Within DFT (PBE), WGe2(110) in I4/mmm (7.0 Å film) is found to have a surface energy γ of 1.59 J/m^2.